We ran a collision-limit estimate on CCSD(T)//PBE0-D3(BJ) on the gas-phase reaction Zr(iPr)4 → Zr(iPr)3 + iPr (remark: not checked against measurements) and found that its log10 of an upper bound on the high-pressure rate constant in s⁻¹ (200 °C) is -11.1, its log10 of an upper bound on the high-pressure rate constant in s⁻¹ (300 °C) is -5.8 and its log10 of an upper bound on the high-pressure rate constant in s⁻¹ (400 °C) is -2.0. We ran a collision-limit estimate on CCSD(T)//PBE0-D3(BJ) on the gas-phase reaction AsH2(OtBu) → AsH2 + OtBu (remark: not checked against measurements) and found that its log10 of an upper bound on the high-pressure rate constant in s⁻¹ (200 °C) is -12.1, its log10 of an upper bound on the high-pressure rate constant in s⁻¹ (300 °C) is -6.7 and its log10 of an upper bound on the high-pressure rate constant in s⁻¹ (400 °C) is -3.0. We ran a collision-limit estimate on CCSD(T)//PBE0-D3(BJ) on the gas-phase reaction V(NtBu)I3 → V(NtBu)I2 + I (remark: not checked against measurements; the program warned about an electronic state) and found that its log10 of an upper bound on the high-pressure rate constant in s⁻¹ (200 °C) is -6.4, its log10 of an upper bound on the high-pressure rate constant in s⁻¹ (300 °C) is -2.1 and its log10 of an upper bound on the high-pressure rate constant in s⁻¹ (400 °C) is 0.9. When the gas-phase reaction AlMe2(OPh) → AlMe2 + OPh is calculated with a collision-limit estimate on PBE0-D3(BJ) (remark: not checked against measurements), the log10 of an upper bound on the high-pressure rate constant in s⁻¹ (200 °C) is -25.9, the log10 of an upper bound on the high-pressure rate constant in s⁻¹ (300 °C) is -18.0 and the log10 of an upper bound on the high-pressure rate constant in s⁻¹ (400 °C) is -12.5. When the gas-phase reaction [IrCl(PF3)2]2 → 2 IrCl(PF3)2 is calculated with a collision-limit estimate on ωB97M(2)//PBE0-D3(BJ) (remark: not checked against measurements), the log10 of an upper bound on the high-pressure rate constant in s⁻¹ (200 °C) is -5.7, the log10 of an upper bound on the high-pressure rate constant in s⁻¹ (300 °C) is -1.3 and the log10 of an upper bound on the high-pressure rate constant in s⁻¹ (400 °C) is 1.9. We ran a collision-limit estimate on CCSD(T)//PBE0-D3(BJ) on the gas-phase reaction SiCp(OMe)3 → SiCp(OMe)2 + OMe (remark: not checked against measurements) and found that its log10 of an upper bound on the high-pressure rate constant in s⁻¹ (200 °C) is -37.3, its log10 of an upper bound on the high-pressure rate constant in s⁻¹ (300 °C) is -27.4 and its log10 of an upper bound on the high-pressure rate constant in s⁻¹ (400 °C) is -20.4. We ran a collision-limit estimate on r2SCAN-D4//PBE0-D3(BJ) on the gas-phase reaction [AlCl2(SMe)]2 → 2 AlCl2(SMe) (remark: not checked against measurements) and found that its log10 of an upper bound on the high-pressure rate constant in s⁻¹ (200 °C) is -2.8, its log10 of an upper bound on the high-pressure rate constant in s⁻¹ (300 °C) is 1.1 and its log10 of an upper bound on the high-pressure rate constant in s⁻¹ (400 °C) is 3.8. When the gas-phase reaction [Sr(NEtMe)2]2 → 2 Sr(NEtMe)2 is calculated with a collision-limit estimate on ωB97M(2)//PBE0-D3(BJ) (remark: not checked against measurements), the log10 of an upper bound on the high-pressure rate constant in s⁻¹ (200 °C) is -8.0, the log10 of an upper bound on the high-pressure rate constant in s⁻¹ (300 °C) is -3.2 and the log10 of an upper bound on the high-pressure rate constant in s⁻¹ (400 °C) is 0.2. When the gas-phase reaction MoOF4 → MoF4 + O is calculated with a collision-limit estimate on r2SCAN-D4//PBE0-D3(BJ) (remark: not checked against measurements), the log10 of an upper bound on the high-pressure rate constant in s⁻¹ (200 °C) is -49.4, the log10 of an upper bound on the high-pressure rate constant in s⁻¹ (300 °C) is -37.6 and the log10 of an upper bound on the high-pressure rate constant in s⁻¹ (400 °C) is -29.3. We ran a collision-limit estimate on CCSD(T)//PBE0-D3(BJ) on the gas-phase reaction AlMe2(NMe2) → AlMe(NMe2) + Me (remark: not checked against measurements) and found that its log10 of an upper bound on the high-pressure rate constant in s⁻¹ (200 °C) is -20.1, its log10 of an upper bound on the high-pressure rate constant in s⁻¹ (300 °C) is -13.4 and its log10 of an upper bound on the high-pressure rate constant in s⁻¹ (400 °C) is -8.7. We ran a collision-limit estimate on PBE0-D3(BJ) on the gas-phase reaction SiF3(NEtMe) → SiF2(NEtMe) + F (remark: not checked against measurements) and found that its log10 of an upper bound on the high-pressure rate constant in s⁻¹ (200 °C) is -54.2, its log10 of an upper bound on the high-pressure rate constant in s⁻¹ (300 °C) is -41.6 and its log10 of an upper bound on the high-pressure rate constant in s⁻¹ (400 °C) is -32.8. When the gas-phase reaction AgH → Ag + H is calculated with a collision-limit estimate on CCSD(T)//PBE0-D3(BJ) (remark: not checked against measurements), the log10 of an upper bound on the high-pressure rate constant in s⁻¹ (200 °C) is -10.3, the log10 of an upper bound on the high-pressure rate constant in s⁻¹ (300 °C) is -5.9 and the log10 of an upper bound on the high-pressure rate constant in s⁻¹ (400 °C) is -2.8. We ran a collision-limit estimate on CCSD(T)//PBE0-D3(BJ) on the gas-phase reaction Ru(CO)4(PH3) → Ru(CO)4 + PH3 (remark: not checked against measurements) and found that its log10 of an upper bound on the high-pressure rate constant in s⁻¹ (200 °C) is 4.4, its log10 of an upper bound on the high-pressure rate constant in s⁻¹ (300 °C) is 6.7 and its log10 of an upper bound on the high-pressure rate constant in s⁻¹ (400 °C) is 8.3. We ran a collision-limit estimate on PBE0-D3(BJ) on the gas-phase reaction ZrCl3(iPr-amd) → ZrCl3 + iPr-amd (iPr-amd: N,N'-diisopropylacetamidinato) (remark: not checked against measurements) and found that its log10 of an upper bound on the high-pressure rate constant in s⁻¹ (200 °C) is -29.9, its log10 of an upper bound on the high-pressure rate constant in s⁻¹ (300 °C) is -21.2 and its log10 of an upper bound on the high-pressure rate constant in s⁻¹ (400 °C) is -15.1. We ran a collision-limit estimate on r2SCAN-D4//PBE0-D3(BJ) on the gas-phase reaction ZrF → Zr + F (remark: not checked against measurements; a ground state's spin is unsure; spin-orbit coupling is treated only roughly) and found that its log10 of an upper bound on the high-pressure rate constant in s⁻¹ (200 °C) is -53.9, its log10 of an upper bound on the high-pressure rate constant in s⁻¹ (300 °C) is -41.8 and its log10 of an upper bound on the high-pressure rate constant in s⁻¹ (400 °C) is -33.3. When the gas-phase reaction Ni(Me-amd)2 → Ni(Me-amd) + Me-amd (Me-amd: N,N'-dimethylacetamidinato) is calculated with a collision-limit estimate on r2SCAN-D4//PBE0-D3(BJ) (remark: not checked against measurements), the log10 of an upper bound on the high-pressure rate constant in s⁻¹ (200 °C) is -19.8, the log10 of an upper bound on the high-pressure rate constant in s⁻¹ (300 °C) is -12.6 and the log10 of an upper bound on the high-pressure rate constant in s⁻¹ (400 °C) is -7.5. When the gas-phase reaction BMe2(CH2SiMe3) → BMe2 + CH2SiMe3 is calculated with a collision-limit estimate on ωB97M-V//PBE0-D3(BJ) (remark: not checked against measurements), the log10 of an upper bound on the high-pressure rate constant in s⁻¹ (200 °C) is -28.9, the log10 of an upper bound on the high-pressure rate constant in s⁻¹ (300 °C) is -20.2 and the log10 of an upper bound on the high-pressure rate constant in s⁻¹ (400 °C) is -14.1. We ran a collision-limit estimate on PBE0-D3(BJ) on the gas-phase reaction Pt(PMe3)2 → Pt(PMe3) + PMe3 (remark: not checked against measurements) and found that its log10 of an upper bound on the high-pressure rate constant in s⁻¹ (200 °C) is -5.9, its log10 of an upper bound on the high-pressure rate constant in s⁻¹ (300 °C) is -1.6 and its log10 of an upper bound on the high-pressure rate constant in s⁻¹ (400 °C) is 1.4. We ran a collision-limit estimate on PBE0-D3(BJ) on the gas-phase reaction SbH2(NH2) → SbH2 + NH2 (remark: not checked against measurements) and found that its log10 of an upper bound on the high-pressure rate constant in s⁻¹ (200 °C) is -9.8, its log10 of an upper bound on the high-pressure rate constant in s⁻¹ (300 °C) is -5.1 and its log10 of an upper bound on the high-pressure rate constant in s⁻¹ (400 °C) is -1.8. We ran a collision-limit estimate on r2SCAN-D4//PBE0-D3(BJ) on the gas-phase reaction Ti(NMe2)2(OH)2 → Ti(NMe2)(OH)2 + NMe2 (remark: not checked against measurements) and found that its log10 of an upper bound on the high-pressure rate constant in s⁻¹ (200 °C) is -13.6, its log10 of an upper bound on the high-pressure rate constant in s⁻¹ (300 °C) is -7.9 and its log10 of an upper bound on the high-pressure rate constant in s⁻¹ (400 °C) is -3.8. We ran a collision-limit estimate on CCSD(T)//PBE0-D3(BJ) on the gas-phase reaction Ta(SiMe3)Cl4 → TaCl4 + SiMe3 (remark: not checked against measurements) and found that its log10 of an upper bound on the high-pressure rate constant in s⁻¹ (200 °C) is -3.4, its log10 of an upper bound on the high-pressure rate constant in s⁻¹ (300 °C) is 0.5 and its log10 of an upper bound on the high-pressure rate constant in s⁻¹ (400 °C) is 3.2. When the gas-phase reaction TiI → Ti + I is calculated with a collision-limit estimate on CCSD(T)//PBE0-D3(BJ) (remark: not checked against measurements; a ground state's spin is unsure), the log10 of an upper bound on the high-pressure rate constant in s⁻¹ (200 °C) is -15.3, the log10 of an upper bound on the high-pressure rate constant in s⁻¹ (300 °C) is -10.1 and the log10 of an upper bound on the high-pressure rate constant in s⁻¹ (400 °C) is -6.4. We ran a collision-limit estimate on CCSD(T)//PBE0-D3(BJ) on the gas-phase reaction P(tBu)Cl2 → PCl2 + tBu (remark: not checked against measurements) and found that its log10 of an upper bound on the high-pressure rate constant in s⁻¹ (200 °C) is -10.2, its log10 of an upper bound on the high-pressure rate constant in s⁻¹ (300 °C) is -4.9 and its log10 of an upper bound on the high-pressure rate constant in s⁻¹ (400 °C) is -1.2. When the gas-phase reaction [CdCl2]2 → 2 CdCl2 is calculated with a collision-limit estimate on ωB97M(2)//PBE0-D3(BJ) (remark: not checked against measurements), the log10 of an upper bound on the high-pressure rate constant in s⁻¹ (200 °C) is 6.0, the log10 of an upper bound on the high-pressure rate constant in s⁻¹ (300 °C) is 7.8 and the log10 of an upper bound on the high-pressure rate constant in s⁻¹ (400 °C) is 9.1.